DFT results

ZrTaSi (space group P-62m, hexagonal), at the lattice parameters of ZrMoSi / HSE12s / calculated band gap 0.0 eV
B19 TiAu (space group Pmma), +1% biaxial strain in the (001) plane / rVV10 / calculated band gap 0.0 eV